DFT results

With r2SCAN, we obtain for a neutral missing Cs atom in CsKS (P4/nmm) (24-atom supercell) a mean radial displacement of the defect's first coordination shell (positive outward) of -0.054 Å and a maximum host-atom displacement of 0.194 Å.

With r2SCAN, we obtain for a neutral missing Se atom in ordered Mg0.25Cd0.75Se0.25Te0.75 (R3m) (32-atom supercell) a mean radial displacement of the defect's first coordination shell (positive outward) of -0.130 Å and a maximum host-atom displacement of 1.074 Å.

Calculations on a neutral missing Rh atom in RhPt3Al4 (R3) (32-atom supercell) with r2SCAN yield a mean radial displacement of the defect's first coordination shell (positive outward) of 0.007 Å and a maximum host-atom displacement of 0.084 Å.

With r2SCAN, we obtain for a neutral As vacancy (site 4 of 4) in Ga2AlAs2Sb (Pm) (24-atom cell) a mean radial displacement of the defect's first coordination shell (positive outward) of -0.134 Å and a maximum host-atom displacement of 0.836 Å.

Calculations on a neutral Ta vacancy in TaSnSe2 (P63/mmc) (32-atom cell) with r2SCAN yield a mean radial displacement of the defect's first coordination shell (positive outward) of -0.032 Å and a maximum host-atom displacement of 0.136 Å.

Calculations on a neutral La-on-Y antisite in La2YLuO6 (P21/c) (40-atom supercell) with r2SCAN yield a mean radial displacement of the defect's first coordination shell (positive outward) of 0.101 Å and a maximum host-atom displacement of 0.134 Å.

With r2SCAN, we obtain for a neutral missing C atom (site 2 of 5) in V2Ti2MoC5 (R3m) (40-atom supercell) a mean radial displacement of the defect's first coordination shell (positive outward) of 0.096 Å and a maximum host-atom displacement of 0.130 Å.

With r²SCAN+D3(BJ), we obtain for a neutral Se-on-Mo antisite (next to 3 S and 3 Te) in ordered MoSSe0.5Te0.5 (P3m1) (24-atom supercell) a mean radial displacement of the defect's first coordination shell (positive outward) of 0.149 Å and a maximum host-atom displacement of 0.205 Å.

Calculations on a neutral S vacancy (next to 1 Mn and 2 Sn) in Mn2SnS6 (C2/m) (27-atom cell) with r²SCAN+rVV10 yield a mean radial displacement of the defect's first coordination shell (positive outward) of 0.085 Å and a maximum host-atom displacement of 0.212 Å.

With r2SCAN, we obtain for a neutral missing Y atom (11-fold site) in Y6GaBi2 (P-62m) (27-atom supercell) a mean radial displacement of the defect's first coordination shell (positive outward) of -0.024 Å and a maximum host-atom displacement of 0.269 Å.

With r2SCAN, we obtain for a neutral missing Rh atom in RhCo2Pt (P4/mmm) (32-atom supercell) a mean radial displacement of the defect's first coordination shell (positive outward) of -0.035 Å and a maximum host-atom displacement of 0.096 Å.

Calculations on a neutral missing Bi atom (site 1 of 2) in Ca8AuBi5 (I-4) (28-atom supercell) with r2SCAN yield a mean radial displacement of the defect's first coordination shell (positive outward) of 0.156 Å and a maximum host-atom displacement of 0.251 Å.

Calculations on a neutral Hf vacancy (site 1 of 2) in Hf3Ni4As4 (Fmm2) (33-atom cell) with r2SCAN yield a mean radial displacement of the defect's first coordination shell (positive outward) of -0.211 Å and a maximum host-atom displacement of 0.218 Å.

With HSE06, we obtain for a neutral Hg-on-Zn antisite (site 2 of 3) in CdHg3Zn3Te7 (R3m) (42-atom supercell) a mean radial displacement of the defect's first coordination shell (positive outward) of 0.135 Å and a maximum host-atom displacement of 0.158 Å.

With r2SCAN, we obtain for a neutral Al vacancy (site 3 of 6) in GaAl6P4As3 (R3m) (42-atom cell) a mean radial displacement of the defect's first coordination shell (positive outward) of 0.043 Å and a maximum host-atom displacement of 0.059 Å.

Calculations on a neutral Ti-on-vanadium antisite (site 1 of 2) in TiV5Sb2 (P-4m2) (32-atom supercell) with r2SCAN yield a mean radial displacement of the defect's first coordination shell (positive outward) of 0.017 Å and a maximum host-atom displacement of 0.074 Å.

Calculations on a neutral missing Ge atom in BaPtIrGe2 (I-4m2) (25-atom supercell) with r2SCAN yield a mean radial displacement of the defect's first coordination shell (positive outward) of -0.127 Å and a maximum host-atom displacement of 0.217 Å.

Calculations on a neutral Ge-on-As antisite in La4GeAsS2 (P2/m) (32-atom supercell) with r2SCAN yield a mean radial displacement of the defect's first coordination shell (positive outward) of -0.010 Å and a maximum host-atom displacement of 0.017 Å.

With r2SCAN, we obtain for a neutral missing Pd atom (site 4 of 7) in Pd13In3 (Amm2) (32-atom supercell) a mean radial displacement of the defect's first coordination shell (positive outward) of -0.029 Å and a maximum host-atom displacement of 0.153 Å.

With r2SCAN, we obtain for a neutral Au-on-Sn antisite (next to 4 Au and 8 Pd) in Pd7Au6Sn3 (P4/mmm) (32-atom supercell) a mean radial displacement of the defect's first coordination shell (positive outward) of -0.012 Å and a maximum host-atom displacement of 0.088 Å.

With HSE06, we obtain for a neutral missing O atom (site 3 of 4) in MgCrP2O7 (C2) (33-atom supercell) a mean radial displacement of the defect's first coordination shell (positive outward) of -0.168 Å and a maximum host-atom displacement of 0.198 Å.

With r2SCAN, we obtain for a neutral missing La atom (next to 16 Al) in La2AgAl7 (P4mm) (40-atom supercell) a mean radial displacement of the defect's first coordination shell (positive outward) of -0.023 Å and a maximum host-atom displacement of 0.065 Å.

Calculations on a neutral missing Sb atom (next to 4 In) in ordered In0.75Ga0.25P0.25Sb0.75 (R3m) (32-atom supercell) with r2SCAN yield a mean radial displacement of the defect's first coordination shell (positive outward) of -0.282 Å and a maximum host-atom displacement of 0.903 Å.

With r2SCAN, we obtain for a neutral missing Ti atom (next to 8 Ni and 6 Ti) in Ti3MoNi2 (P4/mmm) (24-atom supercell) a mean radial displacement of the defect's first coordination shell (positive outward) of 0.039 Å and a maximum host-atom displacement of 0.244 Å.